DFT results

Calculations on the reaction O-SiH(NMe2)2* + tBuOH → O-SiH(NMe2)(OtBu)* + HNMe2 (co-reactant's ligand exchange; following O-H* + SiH(NMe2)3 → O-SiH(NMe2)2* + HNMe2; the grafted Si is bonded to one O of the surface) on (101) surface of α-cristobalite SiO2 with 4.9 Q³ silanols per nm² (1.63 nm² cell) with transition-state theory on r2SCAN+rVV10 (remark: this method missed its lab check on barriers; a higher saddle may lie on the way) yield a log10 of the rate constant of crossing the barrier in s⁻¹ (from the adsorbed state, 100 °C) of -4.9, a log10 of the rate constant of crossing the barrier in s⁻¹ (from the adsorbed state, 200 °C) of -1.4, a log10 of the rate constant of crossing the barrier in s⁻¹ (from the adsorbed state, 300 °C) of 0.9 and a log10 of the rate constant of crossing the barrier in s⁻¹ (from the adsorbed state, 400 °C) of 2.4.
With transition-state theory on r2SCAN+rVV10, we obtain for the etch step (*N)SiF3 + HF(g) + H2O(g) → *NH + H2O(g) + SiF4(g) (HF breaking the last Si-N back bond, with H2O as the proton's relay; once the site has reacted with 2 HF) on a-Si3N4 with 4.3 NH2/nm² and 4.3 NH/nm² (at the Si that starts bonded to F at 1.58, F at 1.58, F at 1.58 and N at 1.67 Å, whose 1.67 Å bond breaks, 1.16 nm² cell) (remark: this method missed its lab check on barriers; a proton is already shared or passed in the adsorbed state; its edge-sharing tetrahedra may be unusually reactive; one patch of a glass that a learned potential made; one site of one small amorphous model; the surface is metastable, as it has a lower form) a log10 of the rate constant of crossing the barrier in s⁻¹ (from the adsorbed state, 25 °C) of -10.7, a log10 of the rate constant of crossing the barrier in s⁻¹ (from the adsorbed state, 250 °C) of -1.2 and a log10 of the rate constant of crossing the barrier in s⁻¹ (from the adsorbed state, 600 °C) of 3.9.